We ran PBEsol ΔSCF on r²SCAN+rVV10 geometries on an F atom (bonded to W; one of 6 alike) of intact adsorbed WF6 on amorphous Si3N4 with surface densities of 4.3 F per nm² and 4.3 NH per nm² (surface coverage 0.86 nm⁻²) (remark: not checked against measurements; one small patch, and a learned potential made the glass; the surface is metastable, as it has a lower form; at best metastable, as a reacted form is lower; less sure, as electrons probably drifted into a level that the hole pulls down) and found that its ΔBE(F 1s) vs. F bonded to W in WF6(g) is -2.95 eV.
We ran RPBE on a lone Cr adatom on stepped Ru(0001) at the B step (triangular microfacet) (remark: the same calculation in r2SCAN+rVV10 missed its lab check on barriers; functionals disagree on its spin) and found that its barrier to adatom hopping along the ascending step edge, on the lower terrace side is 0.194 eV and its barrier for adatom descent by rolling over the step edge, from the upper-edge site is 0.479 eV.
When the reaction Rh(hfac)(CO)2* → Rh(CO)2* + hfac* on Rh(211) precovered with 5.6 CO per nm² (1.78 nm² cell, hfac: hexafluoroacetylacetonate) is calculated with RPBE//rev-vdW-DF2 (remark: the barrier may be too high, as the path starts above the reactants' lowest state; DFT didn't follow the whole path; it binds differently on the clean surface; the clean surface's value is doubtful), the transition-state energy relative to that on the clean surface, both referenced to the gas phase is 3.40 eV.
When a single cobalt atom on the (211) face of molybdenum is calculated with r²SCAN+rVV10 (remark: functionals disagree on its spin; the slab's magnetism may be an artefact), the adatom–Mo bond length (shortest) at the lowest-barrier diffusion transition state is 2.44 Å, the elevation above the unadsorbed surface's outermost atom at the activated state of the easiest hop is 1.21 Å, the Bader charge at the saddle point of the lowest-barrier hop is -0.18 e and the adatom local spin magnetic moment, magnitude, by Hirshfeld analysis at the saddle of the minimum-barrier hop is 1.95 μB.
We ran LAK on r²SCAN geometries on a Ga atom (neighbours O at 1.83, 1.83, 1.86 and 1.95 Å; nearest metal Ga at 2.75 Å; 3.12 Å from the defect) at an O vacancy (charge +2; the missing O was bonded to 3 Ga; nearest metals Ga at 2.2 Å, Ga at 2.6 Å, Ga at 2.9 Å, Ga at 3.1 Å and Ga at 3.1 Å) in amorphous In-Ga mixed oxide with a molar In-to-Ga ratio of 1:5 (remark: such values missed their lab check; a learned potential made the glass) and found that its ⁷¹Ga quadrupolar coupling constant C_Q is 19.6 MHz and its η_Q is 0.34.
When a shorted capacitor of polar (Pca21) ZrO2 (001) on Ti-ended TiN(111) and under Mo(110) (8 cation planes thick, rock-salt TiN and bcc Mo strained to fit the film, abrupt single-domain model, polarization counted from cubic fluorite, at the bottom electrode) is calculated with spin-polarized r²SCAN+rVV10 on geometries relaxed without spin (remark: the same calculation in r2SCAN+rVV10 missed its lab check; a band edge is near the Fermi level in r2SCAN+rVV10, so carriers may spill into the film; electrons in the film probably pin an interface's barrier; includes any change in the interface's bonding), the change in electron Schottky barrier height on polarization reversal (P away from minus toward the electrode) is 0.65 eV.
We ran r²SCAN on r²SCAN+rVV10 geometries on reacted COS (turned into C2H3OS (with CH3 from the slab, on Si)) on trimethylsilylated α-cristobalite SiO2(101) (2.4 OSiMe3/nm², 2.4 OH/nm²) (surface coverage 0.61 nm⁻²) (remark: one of several forms of this termination; other products may be lower) and found that its adsorbate-induced vacuum level shift relative to the adsorbate-free surface is 0.31 eV.
We ran ωB97M-V/SMD//B3LYP-D4 with 12 explicit outer waters on aqueous [Co(C2H4NO2)(OH)(H2O)3]⁺ (octahedral, singlet, ligand bound by 1 amine N and 1 carboxyl O; ligand, in any protonation state: glycinate) and found that its total IAO charge of the explicit outer hydration shell is 0.27 e.
We ran rev-vdW-DF2 with HSE06 band edges on Ag on Hf's site in HfZrO4 (P-1) (an ordered alloy, with the pure elements as reservoirs) (remark: not checked against measurements) and found that its formation energy with the Fermi level at midgap is 10.86 eV and its most stable charge state with the Fermi level at midgap is -2 e.
We ran r²SCAN molecular dynamics on the recoil ejection of Cl from the surface of amorphous HfO2 surface with 6.7 nm⁻² OH, modified by OH→Cl replacement at 5.0 nm⁻² (Cl atom 2.01 Å below the topmost atom, with 3 Cl-Hf bonds to the surface, recoil along the outward surface normal, 1.19 nm² cell, 0 K) (remark: not checked against measurements; a learned potential made the glass) and found that its estimated outward kinetic energy of the ejected Cl atom after a recoil of 8.2 eV is 0.95 eV.
We ran DD-PBE0 on HSE06 geometries on the Zn_Ga–W_In pair in IGZO (P2/m, no. 10) (Ga and Zn ordered in rows, charge +1, spin 1/2, on the In site with 6 O at a mean 2.19 Å, about C1 symmetry, nucleus: Ga with 5 O at 1.84 to 2.12 Å, 3.63 Å from the atom with the most spin) and found that its ⁶⁹Ga quadrupole coupling constant is 29.1 MHz and its net spin within the atom's Voronoi cell is 0.003 electrons.
We ran RPBE//rev-vdW-DF2 on the dissociation of adsorbed CCHCO into adsorbed CCHC and O on Ir(100) (remark: not checked against measurements) and found that its ΔE_r (each adsorbed species calculated separately) is 0.97 eV.
When subsurface interstitial H under the Al-terminated NiAl(100) surface (1.5 H atoms/nm², most stable site 2.15 to 4.3 Å deep) is calculated with rev-vdW-DF2, the wavenumber ν̃ of the lowest of three localised hydrogen vibrations in a static lattice is 671 cm^-1, the second lowest of the three H normal-mode frequencies in a rigid host is 679 cm^-1 and the frequency ν of the stiffest of the three localized H modes with the host held fixed is 1368 cm^-1.
When MgZnO2 (Pmc21) with Nb on 3.12% of the Zn sites (6.6×10²⁰ cm⁻³) (ordered alloy, periodic array of neutral dopants, at the undoped r2SCAN lattice, no spin-orbit coupling) is calculated with TASK on r²SCAN geometries (remark: not checked against measurements), the calculated average majority-spin in-gap impurity band energy relative to the VBM is 3.15 eV, the calculated onset of the in-gap majority-spin impurity band (VBM set to zero) is 3.14 eV, the calculated majority-spin in-gap impurity band maximum above the valence band edge is 3.16 eV, the occupied fraction of the impurity-derived majority-spin gap states is 100 %, the Nb character of the majority-spin in-gap impurity band is 81 % and the contribution from the neighbours of Nb to the impurity band in the band gap (majority spin) is 15 %.
We ran PBEsol ΔSCF on HSE06 geometries on an O atom (bonded to 2 Al at 1.71 to 1.72 Å with an angle of 167°; 3.3 Å from the defect's centre; 4.7 Å into the amorphous Al2O3 from the interface) at an O vacancy with added 2 H (charge +4; 2.0 Å into the amorphous Al2O3 from the interface) in a stack of amorphous Al2O3 on an amorphous SiO2 substrate (remark: atoms' shifts narrowly missed their lab check; one small model of the interface; includes a wider rearrangement of the stack; an unsure alignment; atoms move off their sites; the passivant doesn't stay bonded at the defect) and found that its O 1s core-electron binding energy shift (ΔCEBE), zeroed at the interior average of the amorphous Al2O3 film without the defect is 1.24 eV, its ΔE_init(O 1s) relative to the mean binding energy inside defect-free a-Al2O3 is 1.39 eV and its final-state relaxation component of the oxygen 1s photoemission shift from the average line inside the amorphous Al2O3 before the defect is introduced is -0.15 eV.
We ran BEEF-vdW on rev-vdW-DF2 geometries on an ordered monolayer of the alkene C14H28 (Ge-H* + R-CH=CH2 → Ge-CH2CH2R*, R = dodecyl) on Ge(111) surface whose outermost atoms are each bonded to one terminal H (remark: not checked against measurements; a small difference, which magnifies errors) and found that its reaction energy per additional molecule as coverage goes from 3.61 to 4.81 nm⁻² (negative if favourable) is -1.8 eV.
When copper on the gallium sublattice at a threading edge dislocation with b = 1/3⟨11-20⟩ in gallium nitride (P6_3mc, no. 186) (Burgers vector 1/3⟨11-20⟩, line along [0001], glide plane (1-100), core structure: 5/7 ring, one defect per 10.4 Å of line) is calculated with HSE06 on r²SCAN geometries (remark: the same calculation in r2SCAN missed its lab check in Si), the defect–dislocation interaction energy, attraction counted as positive, Fermi energy 1.6 eV above the valence band edge is 2.60 eV and the defect–dislocation interaction energy, attraction counted as positive, Fermi energy 2.8 eV above the valence band edge is 1.38 eV.
When hydrogen interstitial defect in a-In-Si-O, In/Si = 5/1 (number of atoms: 155, sample index: 4, Fermi level: CBM, reference: ½H2) is calculated with HSE06 (remark: a learned potential made the glass; not checked against measurements; the trap may ionise in a larger cell; includes a lasting rearrangement of the glass), the lowest formation energy over all sites for a hydroxyl next to two trapped electrons at charge -1 is 0.02 eV.
When a reaction intermediate of Rh(CH3)3F3 + Al(CH3)3 → Rh(CH3)4F2 + Al(CH3)2F (ligand exchange, gas phase) (doublet, whose only reacting bonds are the old Al-C and the new Al-F, off the path) is calculated with ωB97M-V//ωB97X-D3(BJ) (remark: not checked against measurements; a species has a lower, rearranged form), the relative enthalpy at 298 K (vs. separated reactants) is -266.7 kJ/mol.
We ran DD-PBE0 on HSE06 geometries on the Ge_Zr–F_O pair in monoclinic zirconia (P2_1/c, no. 14) (charge 0, spin 1/2, on the O site with 3 Zr at a mean 2.09 Å, about C1 symmetry, nucleus: O with 1 Ge at 1.89 Å and 3 Zr at 2.18 to 2.32 Å, 1.89 Å from the atom with the most spin) (remark: this charge is never the stable one) and found that its ¹⁷O hyperfine coupling (A_xx + A_yy + A_zz)/3 is -31.1 MHz, its electron–nuclear dipolar coupling constant T for ¹⁷O (A∥ = A_iso + 2T) is -7.51 MHz, its quadrupolar coupling constant χ of oxygen-17 is -3.69 MHz and its net spin within the atom's Voronoi cell is 0.047 electrons.
We ran optB88-vdW//rev-vdW-DF2 on the bond-scission step SiH3N(C(CH3)(NCH3))(CH3)* -> SiH2N(C(CH3)(NCH3))(CH3)* + H* on Ni/Si-terminated NiSi(010) in the b < a < c axis setting (remark: the same calculation in rev-vdW-DF2 missed its lab check; it probably has a faster way to split) and found that its activation barrier relative to the adsorbed reactant is 0.01 eV and its transition-state level on the energy profile, with the gas-phase reactant as zero is -1.96 eV.
We ran HSE06 on P on In's site next to Se on P's site in zinc-blende InP (F-43m) (in its lowest form at each charge) and found that its V_rel (q = +1, E_F = VBM) is -0.4 Å3, its relaxation volume ΔV_rel of the +1 charge state, Fermi energy at the conduction band edge is 13.8 Å3, its strain derivative of the defect formation energy, dE_f/dε, for biaxial tension in the (001) plane, q = +1, E_F at the VBM is 2 meV/%, its strain derivative of the defect formation energy for uniaxial stress along [110] (tensile strain positive), charge state +1, E_F at the VBM, minimum over defect orientations is -57 meV/% and its upper limit over orientations of the formation energy vs. tensile strain slope, uniaxial stress along [110], charge +1, Fermi energy at the valence band edge is 59 meV/%.
When Zn on Si's site next to interstitial F in diamond cubic Si (Fd-3m) (net spin 1 μB at charge 0 and 0 μB at charge -1) is calculated with DD-r²SCAN (remark: such values missed their lab check), the photon energy of vertical emission on electron capture at charge 0, if radiative is 0.54 eV, the E_abs for electron photoemission to the conduction band from q = -1 (vertical) is 0.86 eV, the vertical emission energy for radiative hole capture at charge state -1 is 0.29 eV and the vertical valence-band-to-defect transition energy, initial charge 0 is 0.61 eV.
When parallel bilayer WSi2N4 at the midpoint between the AbBcBbA BcCaCcB and AbBcBbA CaAbAaC stackings (strain: -4% biaxial, stacking order: bottom → top, anions: uppercase) is calculated with optB86b-vdW (remark: not checked against measurements), the stacking energy relative to AbBcBbA BcCaCcB is 8.51 meV per unit cell and the interlayer gap Δz between the interfacial atomic planes is 3.053 Å.
When AbC/BcA-stacked ZrSSe over SnS2 (S, Zr and Se planes from the bottom up) (stacking listed bottom to top, anions in uppercase, layers strained to a common in-plane lattice constant) is calculated with optB86b-vdW (remark: not checked against measurements), the energy of the valence band top measured from the vacuum level above is -5.916 eV and the E_CBM − E_vac (top side) is -5.507 eV.
We ran rev-vdW-DF2 on SiH3SiHSiH3 adsorbed on silicon-terminated NiSi2(111) after deposition of 15.6 at./nm² of silicon (supercell area of 1.15 nm²) (remark: the surface itself rearranges; the layer rearranges into a lower form than its reference) and found that its sum of net atomic Bader charges over the adsorbate is 0.10 e, its adsorption-induced work function change is -0.44 eV and its highest-frequency harmonic mode of the adsorbate is 2153 cm^-1.
We ran RPBE//rev-vdW-DF2 on the reaction Si2H6* + Cl* → SiH3SiH2* + HCl* on Si-terminated MnP-type RhSi(011) (axes b < a < c) precovered with 8.8 Cl per nm² (1.58 nm² cell) (remark: an adsorbed state may be short-lived; a lower minimum lies just before the saddle; DFT didn't follow the whole path) and found that its E_act vs. separately adsorbed reactants is 1.55 eV.
We ran r²SCAN ΔSCF on a Ga atom (neighbours O at 1.83, 1.87 and 1.88 Å; H at 1.60 Å; nearest metal Ga at 3.04 Å; 1.6 Å from the defect) at an O vacancy holding one H (charge -1; as H on metal; the missing O was bonded to 1 In, 1 Ga and 1 Zn; nearest metals Ga at 1.7 Å, In at 2.0 Å, Zn at 2.2 Å, Ga at 3.2 Å and Ga at 3.7 Å) in amorphous In-Ga-Zn oxide (In:Ga:Zn = 1:4:1) (remark: not checked against measurements; a learned potential made the glass; metals trap two of the electrons, and in HSE06 such forms are almost never as stable as charge +1; without the cell's charged background, about 0.2 eV higher per unit of positive charge) and found that its ΔE_B(Ga 2p) with respect to the pristine-film Ga average is 0.22 eV.
When the aqueous reaction Si(OH)3-OH + H3O⁺ (acid hydrolysis of the Si-O bond) (cluster-continuum, 1 added explicit waters, etchant at 1 M, addition–elimination via an adduct) is calculated with DLPNO-CCSD(T)/CBS//B3LYP-D4 plus ωB97M-V/SMD solvation (remark: this method missed its lab check; the change with temperature is unreliable; with so few waters the barrier may be far off), the log10 of the reaction rate per bond in 1/s from the Eyring equation at 80 °C with 1 M etchant is 3.0 and the log10 of the reaction rate per bond in 1/s from the Eyring equation at 160 °C with 1 M etchant is 3.5.
We ran LDA on wurtzite AlN co-doped with Be (25% of cation sites) and Sn (25% of cation sites) (σ = 0, Al24Be12Sn12N48 SQS (one configuration), lowest path found for P reversal of 48 f.u., no constraint on the path) (remark: not checked against measurements) and found that its polarization switching barrier is 75.5 meV per formula unit.
We ran LAK on r²SCAN geometries on an O atom (bonded to 3 In and 1 Zn; 2.75 Å from the defect) at interstitial H (charge -1; as H on metal; nearest metals In at 1.9 Å, In at 2.0 Å, In at 2.8 Å, Zn at 3.0 Å and In at 3.2 Å) in amorphous In-Zn mixed oxide with a molar In-to-Zn ratio of 5:1 (remark: such values missed their lab check; a learned potential made the glass; usually not the lowest form at this charge; includes a lasting rearrangement of the glass) and found that its C_Q (e²qQ/h) of ¹⁷O is 2.19 MHz.
When a free-standing wire, 0.81 nm across and running along [110], of Mo3Al (Pm-3n, no. 223) (24 atoms/cell, cell formula Al6Mo18) is calculated with r2SCAN, the fractional coordination loss 1 − ⟨Z⟩/Z_bulk of the ideal cut (neighbors within 3.32 Å) is 34 % and the share of atoms with fewer nearest neighbours than in the bulk (ideal cut) is 88 %.